First-principles data

In3Al3As4P2 in Cm by GGA-PBEsol => CBM effective mass 0.09 m0
Ga2Al3As4Sb in No. 44 by PET-OMat-S (machine-learned potential) => Debye characteristic temperature from elastic data 330.9 K
Ni2FeTaO6 in No. 146 by HSE (remark: doubtful: it includes the strain energy of another functional's geometry) => ΔHf -2.1 eV per atom
TiNbSnS6 in No. 163, in the HfNbSnS6 lattice by HSE06+D3(BJ) => calculated band-gap energy 0.0 eV
Cs2MoI3Br3 in No. 164, -2% equibiaxial strain in (0001) by GGA-PBEsol => density of states within about 0.4 eV of the Fermi energy 0.424 states/eV per atom, spin polarization ratio near the Fermi energy 87.27 %, maximum local spin moment 1.688 Bohr magnetons, E_strained − E_unstrained 3.586 meV per atom, average in-plane stress (tensile positive) -0.806 GPa
Ba2SnOS3 in No. 71 by GGA-PBEsol => ΔHf -1.7 eV per atom
Cd3STe2 in No. 44 by Stillinger-Weber (force field) => average volume per atom 31 Å³/atom
NaCaIrH6 in No. 129 by CHGNet 0.3.0 (machine-learned potential) => average volume per atom 11 Å³/atom
ZrTi2MoZn2 in No. 65, +3% axial strain along [001] at fixed cross-section by HSE12s => calculated band-gap energy 0.0 eV
PbMn2Cl6 in No. 162, +2% axial strain in the [0001] direction by r²SCAN => average volume per atom 26 Å³/atom
NiTe2 in No. 194 by PET-OMat-S (machine-learned potential) (remark: doubtful: it includes the strain energy of another functional's geometry) => ΔE relative to R-3m 90.02 meV per atom
Ga2Al5N4Bi3 in R3m by PET-OMAD-S (machine-learned potential) => ΔHf -0.5 eV per atom
Cu2ZnSiS3Te in No. 38, ordering with Cm symmetry, 42% of pairs unlike by PET-OMat-S (machine-learned potential) => average volume per atom 20 Å³/atom
Nb4CrMoB4 in P4/m, on the lattice of Nb4CrCuB4 by r²SCAN => elastic constant C33 528.1 GPa, elastic constant C44 234.1 GPa, polycrystalline Poisson's ratio ν (Hill average) 0.218, speed of sound (longitudinal, polycrystalline) 8.535 km/s, speed of sound (shear waves, polycrystal) 5.126 km/s, Debye characteristic temperature from elastic data 749.3 K
Al8As7Sb in I-42m by GGA-PBEsol => calculated band-gap energy 1.2 eV
GdWO4 in No. 65 by HSE (remark: doubtful: it includes the strain energy of another functional's geometry) => ΔHf -2.6 eV per atom